Simulation summary

HSE06 hybrid DFT run on Si dangling bond (backed by two O and one Si) with added Cl near the interface of SiO2 on Si(111), 1.4 Å into the amorphous SiO2 from interface 1 (remark: one site in one model; the site was built around H, so may be tight; a lower structure may be missing; not checked against measurements) finished: passivation reaction energy (negative if exothermic) exchanging atoms with Cl2 molecules (Fermi level at mid-gap of Si) = -3.16 eV, passivation reaction energy (negative if exothermic) from HCl, releasing 1/2 H2 (Fermi level at mid-gap of Si) = -2.18 eV
r2SCAN meta-GGA run on interfacial As dangling bond backed by three Ga, with Cl added, in HfO2/GaAs(110), 1.1 Å into the GaAs from interface 2, the lower (110) face of GaAs against HfO2 (remark: one site in one model; the site was built around H, so may be tight; a lower structure may be missing; the passivant doesn't stay bonded at the defect; the defect moves or rebonds away from this site; its depth differs with its charge; not checked against measurements) finished: passivation reaction energy (negative if exothermic) exchanging atoms with Cl2 molecules (Fermi level at mid-gap of GaAs) = -1.87 eV, passivation reaction energy (negative if exothermic) from HCl, releasing 1/2 H2 (Fermi level at mid-gap of GaAs) = -0.90 eV
r2SCAN meta-GGA run on V_O–Cl pair near the Al2SiO5/GaN(0001) heterointerface, 0.8 Å into the amorphous Al2SiO5 from interface 1, the Ga face, (0001), of GaN against Al2SiO5 (remark: one site in one model; a lower structure may be missing; not checked against measurements) finished: passivation reaction energy (negative if exothermic) exchanging atoms with Cl2 molecules (Fermi level at mid-gap of GaN) = -1.69 eV, passivation reaction energy (negative if exothermic) from HCl, releasing 1/2 H2 (Fermi level at mid-gap of GaN) = -0.72 eV
HISS run on an N vacancy with added Cl near the interface of SiO2 on GaN(1-100), 0.5 Å into the GaN from interface 1 (remark: one site in one model; the defect moves or rebonds away from this site; includes a wider rearrangement of the stack; not checked against measurements) finished: passivation reaction energy (negative if exothermic) exchanging atoms with Cl2 molecules (Fermi level at mid-gap of GaN) = -1.80 eV, passivation reaction energy (negative if exothermic) from HCl, releasing 1/2 H2 (Fermi level at mid-gap of GaN) = -0.78 eV